At the RPBE//rev-vdW-DF2 level, loss of one H atom from adsorbed SiHCH3 to the surface, forming SiCH3* and H*, on Si-terminated Mo3Si(110) (remark: not checked against measurements) shows an energy change of the surface reaction, each species adsorbed on its own of 0.30 eV.
At the ωB97M-V//r2SCAN+rVV10 level, the reaction MoF5* + H2 → MoHF4* + HF on AlN(0001) with every outermost Al atom capped by NH2 or NH3 in a 3:1 ratio, after MoF6 reacts at N-H* to give N-MoF5* and HF (1.00 nm² supercell) (remark: not checked against measurements; the polar slab has an unscreened field; the precursor's own reaction is doubtful; the reference surface relaxed to a lower form) shows a ΔE, separated reactants → separated products of 0.76 eV.
At the RPBE//rev-vdW-DF2 level, the surface reaction NH(ads) → H(ads) + N(ads) on Al-terminated θ-CuAl2(001) (remark: not checked against measurements) shows an energy change of the surface reaction, each species adsorbed on its own of 0.58 eV.
At the r2SCAN+rVV10 level, the reaction B-C + H2O → B-OH + H-C of one molecule with one B-C bond in amorphous SiBCN with 8% H (modelled as Si28B24N54C8H10) (at one 1.59 Å bond picked for a low transition state, with the attacked B bonded to 2 N and 1 C, and the leaving C to 3 B and 1 Si at angles of 99°, 116° and 126° to the bond) (remark: this method missed its lab check on reaction energies; the glass is a bond-switching model; this glass's gap and easiest reactions may be those of defects) shows an energy of the product minus that of the free molecule plus the empty glass of -1.86 eV.